DFT results

Formula  Space group  System  Functional  Remark  Result
SrFe2PAs  I4mm  -  DFT (r2SCAN)  -  lattice parameter a 3.843 Å; unit-cell parameter c 11.60 Å
orthorhombic TlCrO2Cl2  #25  Co_Cr, 1-in-4 replacement  hybrid DFT (HSE06)  -  calculated widest gap in the density of states around EF 1.245 eV; calculated highest occupied to lowest unoccupied eigenvalue gap 0.685 eV; M_tot per cell 11 Bohr magnetons; largest local magnetic moment (spin contribution) 2.887 Bohr magnetons
MgPd3Cu2  -  (10-10)-oriented slab, approx. thickness: 7 Å, orientation: {211} (parent cubic basis), substitution: Ag for outermost Cu  hybrid DFT (HSE06)  -  DOS within ~0.2 eV of EF 0.193 states/eV per atom
hexagonal CaMg3(10-10) surface  #194  slab thickness = 11.7 Å  DFT (r2SCAN)  doubtful  DOS within ~0.2 eV of EF 0.591 states/eV per atom
Pb7F12Cl2  P-6  neutral Pb vacancy (next to 7 F), 42-atom cell  hybrid DFT (HSE06)  -  average outward breathing displacement of the defect's nearest neighbours 0.309 Å; largest displacement of a host atom 0.651 Å
TlCdZrF7  Cmcm  neutral Tl vacancy, 40-atom cell  DFT (r2SCAN)  -  M_tot per cell 1 Bohr magnetons; largest local magnetic moment (spin contribution) 0.406 Bohr magnetons
trigonal BaMg2FeH8(10-10) surface  #164  slab thickness = 3.9 Å  DFT-LDA  -  E_vac − E_VBM 3.89 eV
MgCuO2  Cmme  neutral Cu vacancy, 32-atom cell, from the pure elements  hybrid DFT (HSE06)  doubtful: it includes the strain energy of another functional's geometry  formation energy E_f 1.11 eV